DFT results

When ScGe2SbSe5 in P3m1 is calculated with r²SCAN, the hole mass (harmonic mean over directions) is 0.466 m_e.
When YInAlN3 in I4mm (at 5 GPa) is calculated with PBE0@PBE, the calculated band gap is 2.90 eV.
When L12 Pt₃Ti in Pm-3m is calculated with SevenNet-l3i5 (machine-learned potential), the shear modulus (Hill average) is 72.30 GPa, the Young's modulus (Hill average) is 196.8 GPa, the elastic constant C11 is 316.7 GPa, the elastic constant C12 is 196.0 GPa, the elastic constant C44 is 81.57 GPa and the Poisson's ratio (Hill average) is 0.361.
When monoclinic ordered Cd₀.₇₅Hg₀.₂₅Te in Pm is calculated with B3LYP, the calculated smallest direct gap is 1.221 eV. In experiments on Cd0.75Hg0.25Te (alloy, F-43m), the optical gap is 1.03 eV (film, electrodeposited, annealed at 300 C, optical absorption).
We ran GGA-PBE on Mn3Pd2BiSb in Fd-3m and found that its largest spin moment on one atom is 3.510 μB.
When HfTiGe2 in Amm2 (+1% biaxial strain in the (001) plane) is calculated with GGA-PBEsol, the density of states within about 0.2 eV of the Fermi level is 0.476 states/eV per atom, the energy relative to the unstrained cell is 2.496 meV/atom and the mean in-plane stress, positive in tension is 2.360 GPa.
When trigonal CN₇Nb₈ in P-3m1 is calculated with PET-OMat-S (machine-learned potential), the volume is 11.0 Å³/atom.
When cubic molybdenum cobalt silicide (MoCo₂Si) in Fm-3m (at the lattice parameters of CrCo₂Si) is calculated with AM05, the density of states within about 0.2 eV of the Fermi level is 1.515 states/eV per atom, the mean Fermi velocity is 1.936 10⁵ m/s, the spin polarisation near the Fermi level is -40.20 % and the largest spin moment on one atom is 0.496 μB.
We ran DFT-LDA on Ti5RuAlC3 in R3m (+1% uniaxial strain along [0001]) and found that its mean transverse strain is -0.213 %.
When monoclinic calcium lead niobium sulfide (Ca₃Pb₃Nb₄S₁₆) in C2/m is calculated with PET-OMAD-S (machine-learned potential), the volume is 25.7 Å³/atom.
When hexagonal ordered FeSn₀.₅Si₀.₅ in P-6m2 is calculated with DFT-LDA, the density of states within about 0.4 eV of the Fermi level is 0.922 states/eV per atom, the spin polarisation near the Fermi level is -56.53 % and the largest spin moment on one atom is 1.250 μB.
When In4AlP4As in Cm is calculated with SevenNet-0 (machine-learned potential), the bulk modulus is 59 GPa.